1. amorphous InGaZnO_x (In/Ga/Zn molar ratio 3/2/1), O atom (bonded to 2 In and 1 Zn; 3.96 Å from the defect) at an O vacancy holding one H (charge +1; as H on metal; the missing O was bonded to 1 In, 1 Ga and 2 Zn; nearest metals In at 2.0 Å, Zn at 2.1 Å, Zn at 2.3 Å, Ga at 2.5 Å and In at 3.6 Å): r²SCAN (remark: such values missed their lab check; a learned potential made the glass; includes a lasting rearrangement of the glass) quadrupole coupling C_Q of ¹⁷O 4.00 MHz, field-gradient asymmetry η 0.62
2. amorphous indium gallium oxide (In:Ga = 1:1 in atomic ratio) with interstitial hydrogen, mean over samples, Fermi level at the conduction band minimum, against ½H2: HSE06 (remark: a learned potential made the glass; the activation energy is too high, to judge by measurements) lowest formation energy plus long-range migration barrier (charge +1) 0.31 eV
3. reaction AlH2(Cp)* → AlH2* + (Cp)* on Al/Cu-terminated θ-CuAl2(101): RPBE//rev-vdW-DF2 (remark: no saddle was found on the path) energy of the proposed path's top above the adsorbed reactant 0.54 eV, energy of the proposed path's top relative to the gas-phase reactant -0.01 eV
4. a-GaZnO (Ga:Zn = 2:1), Ga atom (bonded to 4 O at 1.81 to 1.88 Å), defect-free, quenched sample 4: HSE06 on r2SCAN geometries (remark: such values missed their lab check; a learned potential made the glass) quadrupole coupling C_Q of ⁷¹Ga -18.2 MHz
5. bare (1-102)-oriented α-Al2O3 substrate, ordered monolayer of the thiol C6H6S (R-SH → RS* + H*, R = phenyl, H* on a surface anion): rev-vdW-DF2 (remark: this kind of calculation missed its lab check) packing density with the lowest energy per molecule (out of 2.74 and 4.11) 2.74 molecules/nm²
6. Ti2CN [I4_1/amd], Zn_i diffusion, an ordered alloy: optB86b-vdW on r2SCAN geometries (remark: not checked against measurements) migration barrier (along [100]) 1.41 eV, migration barrier (in all three dimensions) 1.65 eV, solution energy at the highest saddle (against bulk Zn) 9.38 eV
7. TiN(001)–monoclinic HfO2(010)–TiN(001) sandwich structure, O vacancy (4.4 Å into the monoclinic HfO2(010) from the electrode's outer plane; nearest its centre are Hf at 2.1 Å, Hf at 2.1 Å and Hf at 2.1 Å) in a stack: PBEsol on r2SCAN geometries (remark: atoms' shifts narrowly missed their lab check; one small model of the interface; the stack has a lower, rebuilt form) initial-state Hf 4f binding-energy shift caused by the defect (one atom 2.1 Å from the defect's centre, the 3rd highest in value of 3 sorts there) -0.26 eV, initial-state Hf 4f binding-energy shift caused by the defect (one atom 2.1 Å from the defect's centre, the 2nd highest in value of 3 sorts there) -0.19 eV, initial-state Hf 4f binding-energy shift caused by the defect (one atom 2.1 Å from the defect's centre, the highest in value of 3 sorts there) -0.05 eV, initial-state Hf 4f binding-energy shift caused by the defect (one atom 2.2 Å from the defect's centre) -0.28 eV, initial-state O 1s binding-energy shift caused by the defect (one atom 2.4 Å from the defect's centre, the lower in value of 2 sorts there) 0.14 eV, initial-state O 1s binding-energy shift caused by the defect (one atom 2.4 Å from the defect's centre, the higher in value of 2 sorts there) 0.21 eV
8. SiH3SiH2 adsorbed on Ni/Si-terminated NiSi(111) precovered with 0.6 iPr-dad per nm², 1.54 nm² cell, iPr-dad: 1,4-diisopropyl-1,4-diazabutadiene: optB88-vdW//rev-vdW-DF2 (remark: the same calculation in rev-vdW-DF2 missed its lab check on clean surfaces; the clean surface's cell may differ in width) change in adsorption energy from the clean surface (positive if weaker) -0.08 eV
9. elementary step CH2N(CH2)CH2* → CH2NCH2* + CH2* over Al/Cu-terminated η2-CuAl(001) with lattice axes ordered b < c < a: optB88-vdW//rev-vdW-DF2 (remark: not checked against measurements) reaction energy (each species adsorbed separately) -0.67 eV
10. F-terminated Ge(110) (one F per surface Ge atom), etch step (*Ge)GeF3 + H2O(g) → *GeH + GeF3(OH)(g) (H2O breaking the last Ge-Ge back bond; once the site has reacted with 2 F2), 1.36 nm² cell: HSE06-D3(BJ)//r2SCAN+rVV10 (remark: not checked against measurements) adsorption energy before reaction (negative if bound) -0.61 eV
11. SiI4(ads) on CoSi2(110) with Co/Si termination: detailed balance with unit sticking on optB88-vdW//rev-vdW-DF2 (remark: the same calculation in rev-vdW-DF2 missed its lab check on binding energies) log10 of the desorption rate constant in s⁻¹ (200 °C) 3.4, log10 of the desorption rate constant in s⁻¹ (300 °C) 5.6, log10 of the desorption rate constant in s⁻¹ (400 °C) 7.2
12. Ni(111) with adsorbed AsH3 and no other surface species or termination layer, coverage 1.20 per nm², intact: r2SCAN+rVV10 (remark: at best metastable, as a reacted form is lower in r2SCAN+rVV10) net Bader charge on the adsorbate 0.17 e, work function change on adsorption -0.78 eV, magnitude of the adsorbate's Hirshfeld spin moment 0.00 μB
13. added iridium atom in amorphous SiOₓ at x = 1.5, charge +2, Fermi level at mid-gap, mean over cells' lowest sites: r2SCAN+rVV10 on r2SCAN geometries (remark: not checked against measurements; the glass is a bond-switching model; the glass settled further in some cells) solution energy (against bulk Ir) 4.19 eV, solution energy (against a free Ir atom) -3.38 eV
14. a-InGaZnO4, O atom (bonded to 3 In and 1 Ga; 3.07 Å from the defect) at an O vacancy holding two H (charge 0; as one H on metal and a hydroxyl; the missing O was bonded to 3 In; nearest metals In at 2.0 Å, In at 2.2 Å, In at 2.3 Å, Zn at 3.0 Å and In at 3.2 Å): HSE06 on r2SCAN geometries (remark: such values missed their lab check; a learned potential made the glass; includes a lasting rearrangement of the glass) quadrupole coupling C_Q of ¹⁷O 2.94 MHz
15. (100)-oriented Si0.5Ge0.5 with a 2×1 surface whose dimer atoms each carry one Cl, etch step H(g) → H (on the site's neighbour Ge), with the surface's Si-Ge parted (the first reaction of H• near the Si-Ge back bond of (*Ge)2SiCl2; once the site has reacted with 1 Cl2), near the site: one Ge that starts bonded to Si at 2.37, Si at 2.39, Si at 2.42 and Ge at 2.47 Å, 1.22 nm² cell: transition-state theory on HSE06-D3(BJ)//r2SCAN+rVV10 (remark: this method missed its lab check on barriers; another bond may react more easily; includes the strain of a crowded layer; one random arrangement of the alloy; semilocal DFT tends to lower or remove radicals' barriers; the saddle may be that of another motion) log10 of the rate of crossing the barrier in s⁻¹ (from the gas at 1 Torr, per free site, 25 °C) 3.8, log10 of the rate of crossing the barrier in s⁻¹ (from the gas at 1 Torr, per free site, 250 °C) 4.4, log10 of the rate of crossing the barrier in s⁻¹ (from the gas at 1 Torr, per free site, 600 °C) 4.8
16. LaCl3(10-10) surface, reaction La(OH)* + Cl* + H2O(g) → La(OH)2* + HCl(g) at a top La atom (originally bonded to 8 Cl), 1.96 nm² cell: r2SCAN+rVV10 (remark: not checked against measurements) reaction energy of the ligand's uptake 0.27 eV
17. amorphous In-Ga-Zn oxide (In:Ga:Zn = 5:1:3), O atom (bonded to 3 In and 1 Zn; 3.69 Å from the defect) at an O vacancy (charge 0; the missing O was bonded to 4 In; nearest metals In at 1.8 Å, In at 1.9 Å, In at 1.9 Å, In at 3.6 Å and In at 3.7 Å): r²SCAN (remark: not checked against measurements; a learned potential made the glass; with the core hole its sign may differ) initial-state O 1s binding-energy shift (relative to its element's mean in the defect-free film) 0.00 eV, initial-state O 1s binding-energy shift (relative to the same atom without the defect) -0.01 eV
18. a-InZnO (In:Zn = 2:1), O atom (bonded to 2 In and 2 Zn; 3.90 Å from the defect) at an O vacancy holding one H (charge -1; as H on metal; the missing O was bonded to 3 In; nearest metals In at 1.9 Å, In at 2.0 Å, In at 2.7 Å, Zn at 3.0 Å and Zn at 3.1 Å): HSE06 on r2SCAN geometries (remark: such values missed their lab check; a learned potential made the glass; it may ionize in a larger cell; metals trap two of the electrons, and in HSE06 such forms are almost never as stable as charge +1) quadrupole coupling C_Q of ¹⁷O 2.02 MHz
19. Ge vacancy near the SiO2/Ge(001) interface, 2.0 Å into the Ge from interface 1, at a site bonded to 4 Ge: HSE06 (remark: one site in one model) net spin moment (charge state 0) 0.00 μB, shortest distance across the vacancy, Ge-Ge (charge state 0) 2.92 Å
20. VN [Fm-3m], in shear on (001) along [110], other stresses relaxed: PBEsol (remark: in r2SCAN the structure is unstable, or nearly so, even before it's strained) true shear stress (at 40.2% shear strain) 34.2 GPa, true shear stress (at 42% shear strain) 32.9 GPa
21. hexagonal GaN, In-Fe pair (InGa–FeGa), charge +1, spin 2, about Cs symmetry, nucleus: Ga with 4 N at 1.94 to 1.98 Å, 3.17 Å from the atom with the most spin, mean of 2 alike: HSE06 quadrupole coupling eQVzz/h of ⁶⁹Ga 11.1 MHz, field-gradient asymmetry η 0.25, net spin on the atom (in its Voronoi cell) 0.009 electrons, net s spin on the atom (in its PAW sphere) 0.003 electrons, net p spin on the atom (in its PAW sphere) 0.005 electrons, net d spin on the atom (in its PAW sphere) 0.001 electrons
22. o-Hf0.5Zr0.5O2(100) on a-SiO2, O atom (bonded to 2 Hf at 2.12 to 2.19 Å and 2 Zr at 2.14 to 2.29 Å; 2.4 Å from the defect's centre; 5.1 Å into the orthorhombic Hf0.5Zr0.5O2 from the interface) at an O vacancy (charge 0; 5.9 Å into the orthorhombic Hf0.5Zr0.5O2 from the interface) in a stack: PBEsol ΔSCF on HSE06 geometries (remark: atoms' shifts narrowly missed their lab check; one small model of the interface; the alloy is an ordered stand-in) core-level O 1s binding-energy shift (relative to the same atom without the defect) 0.05 eV, initial-state part of the O 1s shift (relative to the same atom without the defect) 0.14 eV, final-state (screening) part of the O 1s shift (relative to the same atom without the defect) -0.09 eV
23. monoclinic HfO2, Y-C pair (YHf–CO), charge +2, at a 3-fold site of O, C1 symmetry, local vibrational mode: the highest of 2, mainly a stretch of O-C: r²SCAN share of the mode's kinetic energy (on the defect's C) 0.61, share of the mode's kinetic energy (on an O 1.37 Å from the defect's C) 0.34, share of the mode's kinetic energy (on an O 1.43 Å from the defect's C) 0.04
24. amorphous InGaZnO_x (In/Ga/Zn molar ratio 1/1/2), O atom (of a hydroxyl; neighbours Zn at 1.97 Å (which has 4 O), Zn at 2.00 Å (4 O), Zn at 2.38 Å (4 O); H at 0.982 Å; 0.98 Å from the defect) at interstitial H (charge +1; as a hydroxyl; nearest metals Zn at 2.3 Å, Zn at 2.4 Å, Ga at 2.8 Å, Zn at 3.1 Å and Ga at 3.2 Å), 1 eV broadening, energy scale calibrated to ZnO's measured peak: r2SCAN with half a core hole (remark: such values missed their lab check; a learned potential made the glass) onset of the O K-edge absorption (where the cross-section reaches 0.25 Mb) 533.41 eV, centroid of the O K-edge absorption (over 528 to 548 eV) 540.20 eV, peak energy of the O K-edge absorption (1st of 3 peaks) 539.2 eV, peak energy of the O K-edge absorption (2nd of 3 peaks) 541.3 eV, peak energy of the O K-edge absorption (3rd of 3 peaks) 547.3 eV